Calculated properties

Within r2SCAN, the (010) surface of SrTi2O5 (space group Cmcm) (ending in 2 O over Sr) is found to have a surface energy σ of 0.68 J/m². Within r2SCAN+U, a (010)-oriented brannerite-type MnO6V2 surface (outermost layer MnO6V2, subsurface MnO6V2) is found to have a surface energy σ of 0.92 J/m². Within r2SCAN, a (100)-oriented Hf3S8Sn2 surface (space group C2/m) (outermost layer Sn, subsurface 4 S) is found to have a surface energy σ of 0.07 J/m². The (010) surface of Sc2Rh2Ga3 (space group C2/m) (ending in Sc2Rh2Ga3 over Sc2Rh2Ga3) was studied in r2SCAN, where its surface energy σ equals 1.62 J/m². a (010)-oriented AlLuO3 perovskite surface (outermost layer a half-occupied layer of LuO, subsurface O) was studied in r2SCAN, where its surface energy σ equals 2.51 J/m². Within r2SCAN, a (001)-oriented La5Si3 surface (space group I4/mcm) (outermost layer a half-occupied layer of Si, subsurface 2 La) is found to have a surface energy σ of 0.75 J/m². Within r2SCAN, a (131)-oriented LaRhSn2 surface (space group Cmcm) (outermost layer Rh, subsurface Sn) is found to have a surface energy σ of 0.92 J/m². Within r2SCAN, a (100)-oriented Co4S8Sn surface (space group F-43m) (outermost layer 2 S, subsurface 2 Co) is found to have a surface energy σ of 0.36 J/m². Within r2SCAN+rVV10, the (112) surface of KPdPS4 (space group P42/mnm) (ending in S over half a plane of P and 2 S) is found to have a surface energy σ of 0.40 J/m². Within r2SCAN, a (10-10)-oriented CuGeS7Y3 surface (space group P63) (outermost layer a half-occupied layer of Cu, subsurface 2 S) is found to have a surface energy σ of 0.72 J/m². Within r2SCAN, a (111)-oriented B2 PdSc surface (outermost layer a half-occupied layer of Pd, subsurface Sc) is found to have a surface energy σ of 1.46 J/m². Within r2SCAN, a (11-20)-oriented 2H-AgInO2 surface (space group P63/mmc) (outermost layer AgInO2, subsurface AgInO2) is found to have a surface energy σ of 1.03 J/m². a (100)-oriented O4SZn surface (space group Pnma) (outermost layer O, subsurface S and 3 O) was studied in r2SCAN, where its surface energy σ equals 0.75 J/m². Within r2SCAN, a (100)-oriented Al4O7Sr surface (space group C2/c) (outermost layer a half-occupied layer of SrO, subsurface AlO2) is found to have a surface energy σ of 1.26 J/m². Within r2SCAN, a (110)-oriented B2CrIr5Mg2 surface (space group P4/mbm) (outermost layer a half-occupied layer of Cr, subsurface MgIr2) is found to have a surface energy σ of 2.21 J/m². Within r2SCAN, a (110)-oriented N7Zr8 surface (space group C2/m) (outermost layer a half-occupied layer of N, subsurface 2 Zr) is found to have a surface energy σ of 2.22 J/m².